Task: estimate the hybrid DFT (HSE06) result for N on Si's site near the interface of pseudomorphic Si0.75Ge0.25 on Si(001) (2.4 Å into the Si from interface 1, at a site bonded to 4 Si) (remark: one site in one model).
Answer: net spin moment (charge state +1) 0.00 μB, length of the N atom's shortest bond, to Si (charge state +1) 2.005 Å and intrinsic atomic orbital (IAO) charge of the N atom (charge state +1) -0.79 e

Task: estimate the hybrid DFT (HSE06) result for a V_O–2H complex near the a-Al2O3/β-Ga2O3(-201) interface (at a depth of 3.1 Å in amorphous Al2O3 from interface 1) (remark: one site in one model; the passivant doesn't stay bonded at the defect; its depth differs with its charge).
Answer: net spin moment (charge state +4) 0.00 μB

Q: What does hybrid DFT (HSE06) give for Si on Sn's site in free-standing monolayer SnS (puckered) (remark: the same atoms are lower as another defect; such sites, shapes and spins missed their lab check)?
A: The net spin moment (charge 0) is 0.0 μB, the distance from the Si atom to its nearest neighbour, S (charge 0) is 2.27 Å, the Bader charge of the Si atom (charge 0) is 1.29 e, the net spin moment (charge -1) is 1 μB, the distance from the Si atom to its nearest neighbour, S (charge -1) is 2.11 Å and the Bader charge of the Si atom (charge -1) is 1.71 e.

Task: estimate the hybrid DFT (HSE06) result for Si on Hf's site near the interface of monoclinic HfO2(001) on amorphous SiO2 (d = 3.9 Å from interface 1 into the monoclinic HfO2 layer, site with 7 O nearest neighbours) (remark: one site in one model).
Answer: net spin moment (charge state -1) 1 μB, length of the Si atom's shortest bond, to O (charge state -1) 1.658 Å, intrinsic atomic orbital (IAO) charge of the Si atom (charge state -1) 1.29 e and largest Hirshfeld spin of one atom, on Si (charge state -1) 0.57 μB

Q: What does hybrid DFT (HSE06) give for Ga-site Al with added F close to the a-HfO2/a-InGaZnO4 interface (at a depth of 2.9 Å in amorphous InGaZnO4 from interface 1) (remark: one site in one model; its depth differs with its charge)?
A: The net spin moment (charge state -1) is 0.00 μB.

Q: What does hybrid DFT (HSE06) give for V_Ge near the interface of SiO2 on strain-relaxed Si0.25Ge0.75(001) (at a depth of 9.0 Å in the Si0.25Ge0.75 from interface 2, with 3 Ge + 1 Si as nearest neighbors) (remark: one site in one model)?
A: The net spin moment (charge state -2) is 0.00 μB and the shortest distance across the vacancy, Si-Ge (charge state -2) is 3.01 Å.

Task: estimate the hybrid DFT (HSE06) result for B on Si's site with added H near the interface of nitrided SiO2 on the polar faces of 4H-SiC (3.7 Å into the 4H-SiC from interface 1 (4H-SiC Si face (0001), SiO2 nitrided)) (remark: one site in one model).
Answer: net spin moment (charge state -1) 1 μB and largest Hirshfeld spin of one atom, on B (charge state -1) 0.19 μB

Task: estimate the hybrid DFT (HSE06) result for a Ge vacancy with added 2 H near the interface of pseudomorphic Si0.5Ge0.5 on Si(001) (z = 3.5 Å into Si0.5Ge0.5, with z = 0 at interface 1) (remark: one site in one model).
Answer: net spin moment (charge state 0) 0.00 μB